Simulation summary

| crystal | symmetry | case | functional | result |
|---|---|---|---|---|
| Rb-Mg-Bi compound RbMgBi | P4/nmm | - | PET-OMat-S (machine-learned potential) | lowest ω_opt(Γ) (< 0 if imaginary) 48.89 cm-1; average lattice thermal conductivity at room temperature 1.775 W/m-K; in-plane (⊥ c) lattice thermal conductivity at room temperature 2.331 W/m-K; κ_L along the c axis at room temperature 0.661 W/m-K; directionally averaged lattice thermal conductivity at room temperature without isotope scattering 1.805 W/m-K |
| lithium ruthenium fluoride (LiRuF6) | P312 | under biaxial strain of +3% in the (11-20) plane, other dimensions fixed | PBEsol | lowest ω_opt(Γ) (< 0 if imaginary) 101.8 cm-1 |
| famatinite-type Cu3AsSe4 | - | under uniaxial strain of +0.8% in the [001] direction | r2SCAN | lowest ω_opt(Γ) (< 0 if imaginary) 62.84 cm-1 |
| Sc-Zr compound Sc3Zr | P4/mmm | - | PBEsol | lowest ω_opt(Γ) (< 0 if imaginary) 102.5 cm-1; 300 K lattice-scattering resistivity in the basal plane 59.15 μΩ-cm; e-ph resistivity at room temperature (I ∥ c) 75.57 μΩ-cm; λ_ep 0.707; electron mean free path (EMFP) at room temperature 2.020 nm |